{"formula": "TiAuAg2", "sg": "P4/mmm", "xc": "GGA-PBEsol", "density of states within about 0.2 eV of the Fermi level [states/eV per atom]": 0.759, "mean Fermi velocity [10⁵ m/s]": 2.926, "spin polarisation near the Fermi level [%]": 26.70, "largest spin moment on one atom [μB]": 0.589}
{"formula": "ordered Ta0.5Nb0.5P", "sg": "R-3m", "xc": "r²SCAN", "density of states within about 0.2 eV of the Fermi level [states/eV per atom]": 0.715}
{"formula": "Rb2CuInF6", "sg": "Fm-3m", "xc": "GGA-PBEsol", "density of states within about 0.2 eV of the Fermi level [states/eV per atom]": 0.443}
{"formula": "PtNiSi2", "sg": "Pmn21", "case": "+3% biaxial strain in the (010) plane", "xc": "LDA", "density of states within about 0.2 eV of the Fermi level [states/eV per atom]": 0.345}
{"formula": "WPI", "sg": "P-6m2", "xc": "rev-vdW-DF2", "density of states within about 0.2 eV of the Fermi level [states/eV per atom]": 0.648}
{"formula": "palladium(II) selenide", "sg": "P63/mmc", "xc": "SCAN", "density of states within about 0.2 eV of the Fermi level [states/eV per atom]": 0.450, "mean Fermi velocity [10⁵ m/s]": 4.903}
{"formula": "ordered Hf0.5Zr0.5", "sg": "P-6m2", "case": "-1% biaxial strain in the (0001) plane", "xc": "GGA-PBE", "density of states within about 0.2 eV of the Fermi level [states/eV per atom]": 0.901, "mean Fermi velocity [10⁵ m/s]": 3.053}
{"formula": "NbWTe4", "sg": "P-6m2", "xc": "GGA-PBEsol", "density of states within about 0.2 eV of the Fermi level [states/eV per atom]": 0.590}
{"formula": "PtNi4Si5", "sg": "P4/mmm", "xc": "rev-vdW-DF2", "density of states within about 0.2 eV of the Fermi level [states/eV per atom]": 0.358}
{"formula": "Li2Cu", "sg": "R3m", "xc": "PW91", "remark": "doubtful", "density of states within about 0.2 eV of the Fermi level [states/eV per atom]": 0.367}
{"formula": "R8 germanium", "xc": "rSCAN", "density of states within about 0.2 eV of the Fermi level [states/eV per atom]": 0.085}
{"formula": "NbMoSe3Te", "sg": "P3m1", "case": "+0.8% biaxial strain in the (0001) plane", "xc": "r²SCAN", "density of states within about 0.2 eV of the Fermi level [states/eV per atom]": 0.558}
{"formula": "α-Sr2VO4", "sg": "I4/mmm", "xc": "r²SCAN", "density of states within about 0.2 eV of the Fermi level [states/eV per atom]": 0.283, "spin polarisation near the Fermi level [%]": 97.24, "largest spin moment on one atom [μB]": 0.998}
{"formula": "Co2PtNiSi4", "sg": "Pm", "case": "-3% biaxial strain in the (001) plane, other dimensions held", "xc": "GGA-PBEsol", "density of states within about 0.2 eV of the Fermi level [states/eV per atom]": 0.238, "energy relative to the unstrained cell [meV/atom]": 37.00, "mean in-plane stress, positive in tension [GPa]": -16.99}
{"formula": "CsCl-type MgAu", "xc": "r²SCAN", "density of states within about 0.2 eV of the Fermi level [states/eV per atom]": 0.268, "mean Fermi velocity [10⁵ m/s]": 14.07}
{"formula": "PtAg", "sg": "Pm", "xc": "GGA-PBE", "density of states within about 0.2 eV of the Fermi level [states/eV per atom]": 0.582}